B2 MnNi | r²SCAN | size of the spin polarisation at Fermi level 40 %
Lu2In(10-12) slab (space group No. 194) | r2SCAN+rVV10 | work function 3.7 eV
V2CdC (space group P63/mmc) | r²SCAN | formation energy -0.4 eV/atom
CrBrCl2 (space group No. 12) | r2SCAN+rVV10 | density 3.57 g/cm³ | energy above competing phases 1 meV/atom | cohesive energy 3.37 eV/atom